First-principles data

Compound  Symmetry  System  Method  Remark  a_iso(¹⁷O) [MHz]  Anisotropic ¹⁷O hyperfine coupling constant b (A∥ = a + 2b) [MHz]
theta-Al2O3  C2/m  Mg on Al's site next to Mg on Al's site, charge 0, spin 1, on the Al site with 6 O at a mean 1.93 Å and the Al site with 6 O at a mean 1.93 Å, about Ci symmetry, nucleus: O with 3 Al at 1.76 to 1.89 Å, 2.95 Å from the atom with the most spin, mean of 2 alike  r2SCAN on HSE06 geometries  in a test radical the isotropic part was over 25% off the all-electron value  -3.65  -3.65